Calculations on H-covered NiAl(110) at a coverage of 26.0 H atoms/nm², starting from the clean surface (0.92 nm² surface cell) with r2SCAN+rVV10 (remark: a rebuilt layer, which a real surface needn't reach) yield a number of broken back bonds in the cell of 12.
Calculations on the (223) surface of CoSi2 (fluorite structure, unreconstructed, terrace ending in a whole Si-Co-Si layer, vicinal to (111), lowest-energy edge termination in PBEsol at midway chemical potentials, whose least coordinated atom is Si with 5 neighbours, with 1 more Si atom per period than the crystal and its terraces would have) with PBEsol (remark: not checked against measurements) yield a surface energy (chemical potentials midway between the pure elements' limits) of 1.95 J/m2.
With r2SCAN ΔSCF, we obtain for Ti on Ga's site in InGaZnO4 [P2/m] (Ga and Zn ordered in rows, charge +1, atom: O with 1 Ti at 1.81 Å and 2 Zn at 2.00 Å, 1.8 Å from the defect) (remark: such values missed their lab check) a core-level O 1s binding-energy shift (relative to the same site in the perfect crystal) of 0.45 eV, a core-level O 1s binding-energy shift (relative to the mean over O's sites in the perfect crystal) of 0.52 eV, an initial-state part of the O 1s shift (relative to the same site in the perfect crystal) of 0.67 eV and a final-state (screening) part of the O 1s shift (relative to the same site in the perfect crystal) of -0.22 eV.
With HSE06-D3(BJ)//r2SCAN+rVV10, we obtain for the reaction N-H* + SiMe2(NMe2)2 → N-SiMe2(NMe2)* + HNMe2 (SiMe2(NMe2)2 = bis(dimethylamino)dimethylsilane) on AlN(0001) with 75% of the surface Al atoms bearing NH$_2$ and 25% bearing NH$_3$ (1.00 nm² supercell) (remark: not checked against measurements; includes a surface proton's move; the polar slab has an unscreened field) a reaction energy (from the separated reactants to the adsorbed products) of 0.32 eV, a reaction energy (from the separated reactants to the separated products) of 0.81 eV and a desorption energy of the gaseous product of 0.49 eV.
Calculations on the gas-phase dissociative electron attachment e⁻ + Si(SiMe3)F2 → SiF2 + SiMe3⁻ with B2GP-PLYP-D3(BJ)//ωB97X-D3(BJ) (remark: not checked against measurements) yield a thermochemical threshold energy at 0 K of 0.66 eV.
Calculations on [In(H$_3$SiO$_4$)(H$_2$O)$_5$]²⁺ dissolved in water (octahedral, singlet, ligand bound by 1 O, protonated at O ×3; ligand, in any protonation state: silicate) with B3LYP-D4/C-PCM with no outer waters yield a highest harmonic wavenumber of 3808 cm-1.
With r2SCAN on rescaled PBEsol geometries, we obtain for a free-standing 0.44 nm diameter [100] nanowire of Pt [Fm-3m] (4 atoms per repeat, 300 K, current along the wire) (remark: not checked against measurements) a ballistic conductance (Fermi level shifted by -0.2 eV) of 2.37 G₀, a ballistic conductance (Fermi level shifted by -0.1 eV) of 3.71 G₀, a ballistic conductance (Fermi level shifted by +0.1 eV) of 4.00 G₀ and a ballistic conductance (Fermi level shifted by +0.2 eV) of 4.00 G₀.
Calculations on a full inhibitor layer of trimethoxy(propyl)silane (bound by Si(nPr)(OMe)3 + H* → SiC5H13O2* + CH4O) on Cu$_2$O(100) slab with 5.6 bridge-bonded OH per nm² (native Cu oxide model) (1.43 nm² surface unit cell, packing density 2.1 molecules/nm²) with r2SCAN+rVV10 (remark: this method missed its lab check on layers' densities and losses; this layer may not form) yield a mean reaction energy per molecule of -0.85 eV and a reaction energy of putting back the most weakly held molecule of -0.67 eV.
Calculations on a free-standing (-111) film of 2 cation layers cut from monoclinic (P21/c) ZrO2 (with 4 × (O replaced by 2 F) on each face per 44 Å² cell) with one-shot HSE06 on r2SCAN+rVV10 orbitals and geometries (remark: not checked against measurements; it may have no barrier to the lower form; only metastable; the k-mesh can miss a band edge) yield an electron affinity (from the bulk band edge, face with the higher vacuum level) of 5.20 eV and an electron affinity (from the bulk band edge, face with the lower vacuum level) of 5.14 eV.
Calculations on Al(Me-amd) adsorbed on Ir(111) (Me-amd: N,N'-dimethylacetamidinate) with rev-vdW-DF2 (remark: this method missed its lab check) yield a formation energy (against Al(s), CH4(g), NH3(g) and H2(g)) of 1.02 eV.
Calculations on the gas-phase dissociative ionization e⁻ + AlMe2(StBu) → AlMe2 + StBu⁺ (rearranged) + 2 e⁻ with ωB97M-V//ωB97X-D3(BJ) (remark: not checked against measurements) yield a thermochemical threshold energy at 0 K of 10.36 eV.
With scalar-relativistic Hartree-Fock, we obtain for the boron–fluorine neutral-atom pair in isolation (lowest-energy electronic solution found, head-on encounter, energy as E$_{CM}$) (remark: not checked against measurements) a distance of closest approach (at 1 eV) of 0.920 Å, a distance of closest approach (at 3 eV) of 0.891 Å, a distance of closest approach (at 10 eV) of 0.821 Å, a distance of closest approach (at 30 eV) of 0.712 Å, a distance of closest approach (at 100 eV) of 0.552 Å and a distance of closest approach (at 300 eV) of 0.3764 Å.